Simulation summary

beta-Ga₂O₃ (space group C2/m, #12), carbon at an interstitial site (Cᵢ), charge +1, spin 1/2, about C1 symmetry, nucleus: Ga with 6 O at 1.92 to 2.14 Å, 4.58 Å from the atom with the most spin / HSE06 (remark: this charge is never the stable one; the isotropic part lacks core polarization) / isotropic hf interaction constant a of ⁶⁹Ga 50.5 MHz / dipolar hyperfine coupling T(⁶⁹Ga) (A∥ = A_iso + 2T) 1.79 MHz
clean Mo(110), Ti atom (in Br4Ti; bonded to 4 Br, and to 4 Mo of the surface) of reacted TiBr4 (split into Br2Ti (on Mo) and 2 × Br (on Mo)), surface coverage 0.89 nm⁻² / PBEsol ΔSCF on r2SCAN+rVV10 geometries (remark: its lab check passed, but had no case like this; its calibration, in a metal, may not carry over; other products may be lower; less sure for a transition metal in a compound) / Ti 2p3/2 binding energy (referenced to the Fermi level, calibrated to one measured line) 454.18 eV
orthorhombic Hf0.5Zr0.5O2 between TiN(111) electrodes with 5.6 more O per nm², O atom (bonded to 1 Hf at 2.10 Å, 2 Zr at 2.14 to 2.22 Å and 1 Y at 2.26 Å; bonded to the added Y; 3.6 Å into the orthorhombic Hf0.5Zr0.5O2 from the electrode's outer plane that the polarization points towards) at Y on Hf's site (2.9 Å into the orthorhombic Hf0.5Zr0.5O2 from the electrode's outer plane that the polarization points towards) in a stack / r2SCAN ΔSCF (remark: atoms' shifts narrowly missed their lab check; one small model of the interface; the oxide has a head-to-head domain wall; the oxide's binding energies are probably too high) / O 1s BE (vs. E_F, calibrated to one measured line) 531.95 eV
amorphous InGaZnO4 of low density (4.75 g/cm³), O atom (neighbours Zn at 1.83 Å (which has 3 O), Ga at 1.85 Å (4 O), Ga at 2.15 Å (5 O)), defect-free, quenched sample 8, 1 eV broadening, energy scale calibrated to ZnO's measured peak / r2SCAN with a full core hole (remark: such values missed their lab check; a learned potential made the glass) / rising-edge energy at 0.25 Mb in the O K-edge absorption spectrum 531.05 eV / O K-edge absorption centroid position in the 528–548 eV window 538.51 eV / location of the 1st of 4 maxima in the O K-edge absorption cross-section 533.5 eV / O K-edge XAS peak position (peak 2 of 4) 537.5 eV / O K-edge XAS peak energy E_peak (3rd of 4) 539.5 eV / energy position of peak 4 of 4 in the O K-edge X-ray absorption near-edge structure 544.1 eV
monoclinic ZrO₂, fluorine–hafnium complex (FO–HfZr), charge +1, on the O site with 3 Zr at 2.05 to 2.16 Å, atom: O with 1 Hf at 2.07 Å and 3 Zr at 2.16 to 2.29 Å, 2.1 Å from the defect / r2SCAN / ground-state Bader charge of O -1.34 e / Bader charge difference Δq of O (defective minus pristine crystal) 0.02 e
Ta (space group Im-3m), S trapped at a vacancy, S next to 5 Ta, including the vacancy's formation, S taken from H2S with release of H2 / r2SCAN+rVV10 on rescaled r2SCAN geometries (remark: not checked against measurements) / energy of solution ΔE_sol (ZPE not included) 0.12 eV / energy of dissolution (r2SCAN ZPVE included) 0.03 eV
rearranged form of amorphous Si3N4 with NH2 and NH, then modified (added HF: 3.4 per nm²), recoil ejection of Si from the surface, kick along the outward normal to the Si atom and not to its ligands, which has 3 Si-N and 1 Si-F bonds to the surface or its ligands and lies 2.02 Å below the highest atom, 1.16 nm² cell at 0 K / PBEsol on r2SCAN geometries (remark: not checked against measurements; a learned potential made the glass) / unrelaxed binding energy of Si (cost of removal as a neutral atom, all atoms fixed) 18.97 eV
C (space group Fd3̄m, #227), titanium at an interstitial site (Tiᵢ), charge state q = 0 / PBEsol (partly with r2SCAN force constants) + T-matrix (remark: not checked against measurements; from a small supercell, whose images affect the defect strongly) / frequency of the lowest phonon-scattering resonance, sharp or broad, determined from scattering phase shifts 9.9 THz
4H-SiC, substitutional chlorine on the carbon site (ClC), 4H polytype, charge 0, Cs symmetry, atom: the defect's Cl, with 4 Si as neighbours / RPBE at r2SCAN's lattice / highest single-atom vibrational wavenumber with all other atoms frozen 275 1/cm
vacancy of In beside an adatom of H in free-standing monolayer InSe / HSE06 / equilibrium charge state at midgap 0.00 e / most positive thermodynamically stable charge 2 e / most negative stable charge state 0.00 e
zinc-blende ZnS, substitutional rhodium on the zinc site (RhZn) / r2SCAN / nearest-neighbour Rh–S distance, charge state +2 2.28 Å / Δr(Rh) from the lattice site, q = +2 0.02 Å / nearest-neighbour Rh–S distance, charge state +1 2.31 Å / Δr(Rh) from the lattice site, q = +1 0.03 Å / nearest-neighbour Rh–S distance, charge state 0 2.39 Å / Δr(Rh) from the lattice site, q = 0 0.02 Å
diamond cubic Si (space group Fd-3m), In on Si's site next to S on Si's site, in its lowest form at each charge / HSE06 / hydrostatic strain-induced shift in formation energy for charge state q = 0 at ΔV/V = -1.5% 90 meV / hydrostatic strain-induced shift in formation energy for charge state q = 0 at ΔV/V = +1.5% -91 meV / ΔE_f at -2% biaxial strain in the (001) plane, lowest-energy defect orientation, q = 0 89 meV / ΔE_f at +2% biaxial strain in the (001) plane, lowest-energy defect orientation, q = 0 -215 meV / ΔE_form (-1% strain, uniaxial stress ∥ [110], q = 0, most stable orientation) 14 meV / ΔE_form (+1% strain, uniaxial stress ∥ [110], q = 0, most stable orientation) -69 meV
polar o-HfO₂ co-doped with cation-site La (6.25%) and anion-site H (3.12%), relaxed lattice parameters and positions (zero stress), one Hf₃₀La₂O₆₂H₂ SQS, no configurational averaging / r2SCAN+rVV10 / ρ 10.200 g/cm3 / effective IR-active phonon frequency 311 1/cm
the transition state in the aqueous cleavage of the W-O bond of WO2(OH)-OWO2OH (a cluster model of WO3) by acid hydrolysis with H3O⁺, no further explicit waters, etchant at 1 mol/L, hydrolysis; at this point: W-O breaks / ωB97M-V/SMD//B3LYP-D4 / Wiberg index of the scissile W–O bond to the leaving group 0.04 / charge of the central W in Knizia's intrinsic atomic orbital scheme 2.24 e / IAO atomic charge on the departing O atom -0.70 e
Mg3CdTe4 (space group P-43m), Sb on Te's site, an ordered alloy / r2SCAN+rVV10 with HSE06 band edges (remark: spin-orbit coupling matters here, and is left out; a charge may not be stable; the host's gap may be too narrow; this method missed its lab check) / transition level ε(3+/2+) measured from the VBM 0.01 eV / transition level ε(3+/2+) measured down from the CBM 2.74 eV / transition level ε(2+/+) measured from the VBM 0.20 eV / transition level ε(2+/+) measured down from the CBM 2.55 eV / transition level ε(+/0) measured from the VBM 0.36 eV / transition level ε(+/0) measured down from the CBM 2.39 eV
Y-substituted wurtzite ZnO (cation-site fraction 4.17%) with compensating cation vacancies (cation-site fraction 2.08%), relaxed lattice parameters and positions (zero stress), one Zn₄₅Y₂O₄₈ SQS, no configurational averaging / r2SCAN (remark: not checked against measurements) / k_t^2 8.9 %
amorphous 1:3:2 indium-gallium-zinc oxide, Ga atom (bonded to 5 O; to 4 O without the defect; 3.92 Å from the defect) at an O vacancy with one H 2.1 Å away (charge -1; as H on metal; the missing O was bonded to 1 In, 1 Ga and 1 Zn; the metals nearest to the vacant site are Zn at 1.5 Å, Ga at 1.6 Å, In at 2.4 Å, Ga at 3.1 Å and Zn at 3.3 Å) / HSE06 on r2SCAN geometries (remark: such values missed their lab check; a learned potential made the glass; the structure isn't a minimum in HSE06; metals trap two of the electrons, and in HSE06 such forms are almost never as stable as charge +1; the sign means little, as η is near 1) / ⁷¹Ga C_Q 9.2 MHz
α-Al2O3 (space group R-3c), interstitial Ag, charge +2, spin 1/2, about Ci symmetry, nucleus: O with 4 Al at 1.89 to 2.13 Å and 1 Ag at 2.18 Å, 2.18 Å from the atom with the most spin, mean of 2 alike / HSE06 / ¹⁷O isotropic hyperfine coupling constant 6.80 MHz / axial component of the ¹⁷O hyperfine tensor, (A∥ − A_iso)/2 0.38 MHz / C_Q(¹⁷O) 2.04 MHz / η 0.76 / site spin magnetisation (Voronoi-cell integration) -0.009 electrons / s-orbital spin population in the atom's PAW sphere -0.001 electrons
monoclinic HfO₂, substitutional rhodium on the hafnium site (RhHf), charge +2, spin 3/2, about C1 symmetry, nucleus: O with 1 Rh at 1.90 Å and 2 Hf at 2.13 Å, 1.9 Å from the atom with the most spin / r2SCAN on HSE06 geometries (remark: a lower, rearranged state exists) / C_Q(¹⁷O) -5.95 MHz / site spin magnetisation (Voronoi-cell integration) 0.126 electrons
reaction HCl* → Cl* + H* on Ni-terminated δ-Ni2Si(100) (axes b < a < c) precovered with 3.8 SiCl per nm², 1.05 nm² surface supercell / harmonic transition-state theory on rev-vdW-DF2 (remark: this method missed its lab check on clean surfaces' barriers) / lg(k_fwd/s⁻¹) at 200 °C 12.1 / lg(k_fwd/s⁻¹) at 300 °C 12.1 / lg(k_fwd/s⁻¹) at 400 °C 12.1 / log10 of the backward rate constant in site⁻¹ s⁻¹ at 300 °C and unit coverages 6.2
α-cristobalite SiO₂(101) surface with 4.9 single silanol groups per nm², band of the bend of OH bonded to Hf and Si (one mode per cell) at the reacting site before the step O-HfCl3* + H2Se → O-HfCl2(SeH)* + HCl (earlier: HfCl4 binds at O-H and loses Cl as HCl), 1.6 nm² supercell / PBEsol (remark: not checked against measurements) / surface-normal component of the infrared intensity per cell 78 km/mol
parallel-aligned GaSe homobilayer halfway along the AbbA BccB to AbbA CaaC switching pathway, under -4% biaxial strain, stacking listed bottom to top, anions in uppercase / optB86b-vdW (remark: not checked against measurements; sensitive to the choice of valence shells) / E − E(AbbA BccB) 11.66 meV per unit cell / d_int (distance between the layers' facing atomic planes) 3.383 Å
amorphous Ga-Zn oxide (Ga:Zn = 2:1), O atom (bonded to 3 Ga; 3.96 Å from the defect) at an O vacancy with one H 4.1 Å away (charge -1; as H on metal; the missing O was bonded to 2 Ga and 1 Zn; the metals nearest to the vacant site are Zn at 1.3 Å, Ga at 1.4 Å, Ga at 2.5 Å, Ga at 3.3 Å and Ga at 3.7 Å) / r2SCAN (remark: not checked against measurements; a learned potential made the glass; metals trap two of the electrons; includes a lasting rearrangement of the glass; without the cell's charged background, about 0.2 eV higher per unit of positive charge; with the core hole its sign may differ) / initial-state chemical shift of the O 1s binding energy from its mean in the defect-free film 0.54 eV / O 1s BE shift (initial state only, same atom, defective minus pristine) 0.12 eV
amorphous InZnO_x (In/Zn = 1/3), Zn atom (bonded to 3 O; to 4 O without the defect; 2.61 Å from the defect) at an O vacancy holding one H (charge +1; as H on metal; the missing O was bonded to 3 In and 1 Zn; nearest metals In at 2.0 Å, In at 2.3 Å, Zn at 2.6 Å, In at 2.7 Å and In at 3.6 Å) / r2SCAN (remark: such values missed their lab check; a learned potential made the glass) / ⁶⁷Zn quadrupole coupling constant (C_Q) 37.7 MHz / quadrupole asymmetry parameter η 0.77
the fourth transition state in the aqueous cleavage of the Si-O bond of SiF3-OAl(OH)3⁻ (a cluster model of a silicate of Al) by F⁻, 3 further explicit waters, etchant at 1 mol/L, associative path; at this point: Si-O breaks / B3LYP-D4/C-PCM (remark: continuum solvation is poor at so high a charge) / Si(central)–O(leaving) bond length 2.758 Å / magnitude of the imaginary frequency ν‡ 102 1/cm
Cu (space group Fm3̄m, #225), brittle cleavage along a (100) sheet of Rh solutes occupying Cu lattice sites, 3.92 Rh atoms/nm² (1 per 4 primitive surface cells), charge-neutral supercell, cleaved between atomic layers 1.79 Å apart / r2SCAN+rVV10 on r2SCAN geometries (remark: not checked against measurements) / change in rigid work of separation per Rh atom relative to the pure crystal 0.41 eV / critical stress σ_c for rigid cleavage, estimated at the r²SCAN peak-stress opening 27.3 GPa / estimated change in peak cohesive stress (σ_max − σ_max,pure)/σ_max,pure at the r2SCAN peak-traction opening 8.0 %
amorphous 2:3:1 indium-gallium-zinc oxide, O atom (bonded to 2 In and 1 Ga; 2.57 Å from the defect) at an O vacancy with one H 5.5 Å away (charge +1; as H on metal; the missing O was bonded to 1 In and 2 Ga; the metals nearest to the vacant site are Ga at 1.8 Å, Ga at 2.1 Å, In at 2.3 Å, Ga at 2.8 Å and Ga at 3.3 Å) / HSE06 on r2SCAN geometries (remark: such values missed their lab check; a learned potential made the glass) / ¹⁷O quadrupolar coupling constant C_Q 4.32 MHz
ZrHfO₄ (space group Pc, #7), substitutional fluorine on the oxygen site (FO), O site, CN = 1 Hf + 2 Zr, ⟨d⟩ = 2.11 Å, M = 1 μB (q = 0) and 0 μB (q = -1) / HISS (remark: the host also self-traps holes; such values missed their lab check) / vertical luminescence energy for valence-band hole capture, initial defect charge -1 4.75 eV
chd(ads) → cyclo[CH₂CHCHCHCHCH](ads) + H(ads) on CH₃-precovered Ru(0001) (5.9 CH₃ per nm²), 1.02 nm² cell, chd: 1,3-cyclohexadiene / optB88-vdW//rev-vdW-DF2 (remark: the same calculation in rev-vdW-DF2 missed its lab check on clean surfaces' barriers; any barrier to entering the layer is left out) / apparent activation energy relative to the gas-phase reactant -0.99 eV
encounter complex for gas-phase conversion of HfH₂Cl₂ and BH₃ into HfH₃Cl and BH₂Cl by ligand exchange, S = 0 / PBE0-D3(BJ)//ωB97X-D3(BJ) (remark: not checked against measurements) / H(298 K) − ΣH(free reactants, 298 K) -244.4 kJ mol⁻¹
amorphous InGaO_x (In/Ga = 1/5), O atom (bonded to 3 Ga; 3.73 Å from the defect) at an O vacancy holding two H (charge 0; as two H on metals; the missing O was bonded to 3 Ga; nearest metals Ga at 2.0 Å, Ga at 2.1 Å, Ga at 2.5 Å, Ga at 3.4 Å and In at 3.5 Å) / r2SCAN (remark: not checked against measurements; a learned potential made the glass; with the core hole its sign may differ) / initial-state chemical shift of the O 1s binding energy from its mean in the defect-free film 0.39 eV / O 1s BE shift (initial state only, same atom, defective minus pristine) -0.06 eV
zircon-type HfSiO₄, nitrogen–yttrium complex (NO–YHf), charge 0, spin 1, about Cs symmetry, nucleus: N with 1 Si at 1.77 Å, 1 Hf at 2.23 Å and 1 Y at 2.68 Å, part of the defect and with the most spin / HSE06 / isotropic hyperfine parameter A_iso of ¹⁴N 19.5 MHz / ¹⁴N dipolar HFCC A_dip (A∥ = A_iso + 2A_dip) -20.9 MHz / C_Q(¹⁴N) -5.34 MHz / η 0.00 / site spin magnetisation (Voronoi-cell integration) 1.688 electrons / s-orbital spin population in the atom's PAW sphere 0.036 electrons